First-principles data

At the r2SCAN+rVV10 level, CBi2 in P-3m1 shows a volume of 27.4 Å³/atom.

At the r2SCAN+rVV10 level, the (01-12) surface of ScZnPS in P3m1 shows a surface energy of 0.78 J/m2.

At the r2SCAN+rVV10 level, SeV in R-3m shows a net magnetic moment of 0.00 μB/atom.

At the r2SCAN+rVV10 level, Te3W2 in P4/nmm shows a volume of 25.9 Å³/atom.

According to r2SCAN+U, CrGa2O5 in C2/c has a density of 5.75 g/cm³ and an energy above competing phases of 65 meV/atom.

At the DFT (r2SCAN) level, Ga2IrO5 in C2/c shows a net magnetic moment of 0.00 μB/atom.

According to r2SCAN+rVV10, CaOTe3Y2 in Imm2 has a calculated band gap of 1.59 eV.

According to r2SCAN+rVV10, the Cu3Te4Zn (001) surface in Cm has a surface energy of 0.52 J/m2.

According to r2SCAN+rVV10, BaGe2N5Nb in R3m has a formation energy of -0.75 eV/atom.

According to r2SCAN+rVV10, Mn3InGaAs4 in P-42m has a density of 5.23 g/cm³, an energy above competing phases of 119 meV/atom, a cohesive energy of 3.44 eV/atom and a states at Fermi level of 0.07 per eV per atom.

At the DFT (r2SCAN) level, BaI6K2Mg in Cmc21 shows a net magnetic moment of 0.00 μB/atom.

At the DFT (r2SCAN) level, Co3Ru4Ta in P-6m2 shows a bulk modulus of 232 GPa.

According to DFT (r2SCAN), C2GeHf3 in Cmcm has a density of 11.93 g/cm³, an energy above competing phases of 145 meV/atom, a cohesive energy of 7.20 eV/atom and a states at Fermi level of 0.31 per eV per atom.

At the DFT (r2SCAN) level, Ga2S2Th3 in R-3m shows a calculated band gap of 0.00 eV.

At the DFT (r2SCAN) level, the ordered V3In0.5Ga0.5 (001) surface in P4/mmm (remark: may be polar) shows a surface energy of 2.08 J/m2.

At the DFT (PBEsol) level, the (21-30) surface of HfNbMn4 in P63mc shows a work function of 4.14 eV.